DFT results

## 4H-silicon carbide, boron atom occupying a silicon lattice site adjacent to an oxygen interstitial defect (B_Si–O_i), 4H polytype, charge 0, spin 1/2, on the hexagonal site of Si, about C1 symmetry, nucleus: Si with 4 C at 1.86 to 1.91 Å, 1.86 Å from the atom with the most spin
PBEsol on HSE06 geometries results
remark: the isotropic part lacks core polarization
isotropic hyperfine interaction with the ²⁹Si nucleus: 17.4 MHz
²⁹Si dipolar hyperfine coupling T (A∥ = a_iso + 2T): 0.48 MHz

## β-ZrF4(100), reaction Zr* + 4 F* + 2 CH3OH(g) → Zr vacancy + ZrF2(OCH3)2(g) + 2 HF(g) at a top Zr atom (originally bonded to 6 F), 1.54 nm² cell
ωB97M-V//r2SCAN+rVV10 results
remark: r2SCAN+rVV10 missed its lab check on which materials etch
overall reaction energy, normalised to the number of atoms removed: 4.28 eV

## bare TiN(100), reaction Ru(dmbd)(CO)3 → Ru(dmbd)(CO)2* + CO* (Ru(dmbd)(CO)3 = tricarbonyl(2,3-dimethylbutadiene)ruthenium) at a full inhibitor layer of ethanol (bound by EtOH → C2H5O* + ½ H2; 6.7 per nm²), less one molecule per cell,, 1.78 nm² cell
optB88-vdW//r2SCAN+rVV10 results
remark: not checked against measurements; its electronic state is in doubt
ETS − EIS, with the adsorbed state as initial state (IS): 1.95 eV

## α-quartz SiO2(0001) with 9.7 F per nm², etch step (*O)2SiF2 + COF2(g) → (*O)SiF3 + *OCOF (COF2 breaking the Si-O back bond), 1.44 nm² cell
r2SCAN+rVV10 results
newly formed Si–F bond distance in the product state: 1.57 Å
newly formed O–C bond distance in the product state: 1.34 Å

## Rh(acac)(CO) adsorbed on Al/Rh-terminated RhAl(110), acac: acetylacetonate
r2SCAN+rVV10//rev-vdW-DF2 results
remark: the same calculation in rev-vdW-DF2 missed its lab check
formation energy (reference phases: Rh(s), CH4(g), H2O(g), H2(g)): 6.07 eV

## a free-standing (011) film of 8 cation layers cut from monoclinic (P21/c) HfO2, with 1 HCl taken up on each face per 37 Å² cell
r2SCAN+rVV10 results
remark: not checked against measurements; sensitive to the arrangement of H; the k-mesh can miss a band edge
ionisation potential averaged over the two faces: 7.99 eV
Eea averaged over the two sides: 3.30 eV
calculated band gap (counting any surface states): 4.68 eV

## a bilayer of α-In2Se3-type Ga2Se3 (fourfold side down) on α-In2Se3-type Ga2Se3 (fourfold side up) sliding from AcBbA BaAcB to AcBbA CbBaC stacking, sites lettered from the bottom, anions in capitals
rev-vdW-DF2 results
remark: not checked against measurements; sensitive to the choice of valence shells
interlayer binding energy (in AcBbA CbBaC stacking): 16.12 meV/Å²
peak interlayer shear stress (out of AcBbA CbBaC stacking): 334 MPa

## SiOC(CH3)(CHC(CH3)(O)) adsorbed on Ru(10-15)
rev-vdW-DF2 results
remark: this method missed its lab check
formation energy ΔEf with respect to gaseous CH4, H2O, SiH4 and H2: 0.80 eV

## amorphous InGaZnO4 (a-InGaZnO4), Ga atom (bonded to 4 O; 2.83 Å from the defect) at an O vacancy holding one H (charge +1; as H on metal; the missing O was bonded to 2 Ga and 1 Zn; nearest metals Ga at 1.8 Å, Zn at 2.0 Å, Ga at 2.8 Å, In at 2.9 Å and In at 3.4 Å)
HSE06 on r2SCAN geometries results
remark: such values missed their lab check; a learned potential made the glass; includes a lasting rearrangement of the glass; the sign means little, as η is near 1
⁷¹Ga quadrupolar coupling constant C_Q: 18.7 MHz

## gas-phase reaction SiMe3(OCH2CF3) → SiMe3 + OCH2CF3
a collision-limit estimate on ωB97M(2)//PBE0-D3(BJ) results
remark: not checked against measurements
upper bound on log10(k∞/s⁻¹) at 200 °C: -36.0
upper bound on log10(k∞/s⁻¹) at 300 °C: -26.2
upper bound on log10(k∞/s⁻¹) at 400 °C: -19.4

## gaseous tetramethoxozirconium (Zr(OMe)4), Zr atom (bonded to 4 O), molecule in isolation
r2SCAN ΔSCF on r2SCAN+rVV10 geometries results
remark: its lab check passed, but lacked some of these elements; its calibration, in a metal, may not carry over; less sure for a transition metal in a compound
Zr 3d5/2 BE (vs. E_vac, one-point calibration to experiment): 186.91 eV

## reaction TiI4(g) + e⁻ → TiI3⁺(g) + I(g) + 2e⁻
CCSD(T)//ωB97X-D3(BJ) results
remark: not checked against measurements; some of this molecule's thresholds have a large triples correction; includes a large, rough spin-orbit shift
minimum energy thermochemically required for the reaction at 0 K: 10.61 eV